Calculated properties

DFT (PBEsol) gives Ru atom migration along the coincidence-matched Rh(111)/TiN(111) heterointerface with N-terminated TiN (matched at 16:13 surface cells, rotated by 13.9°, TiN strained by -0.4% and -0.4%) (remark: the same calculation in r2SCAN missed its lab check; an idealized interface) a Ru_Rh–V_Rh pair migration barrier along [-101] of 1.76 eV and a Ru_Rh–V_Rh pair migration barrier along [1-21] of 1.76 eV.